Calculated properties

[r²SCAN] EuIO₄Sc₂ in P4/mmm: formation enthalpy = -3.2 eV/atom
[HSE06] MgZnSe2 in Pna21: formation enthalpy = -1.1 eV/atom
[r2SCAN+D3(BJ)-ATM] Au₂In₃Ir in P4/mmm: formation enthalpy = -0.1 eV/atom
[r²SCAN] Cu₂LaSb₂Sr in P3̄m1: formation enthalpy = -0.9 eV/atom
[LAK] NbPt₂ in Immm (remark: doubtful: it includes the strain energy of another functional's geometry): formation enthalpy = -0.8 eV/atom
[PET-OMAD-S+D3(BJ) (machine-learned potential)] TaTe2H in R3m: formation enthalpy = -0.4 eV/atom
[vdW-DF-cx] PdRhSc₂ in P4/mmm: formation enthalpy = -0.9 eV/atom
[HSE06] CuGeTa in P6₃/mmc: formation enthalpy = 0.0 eV/atom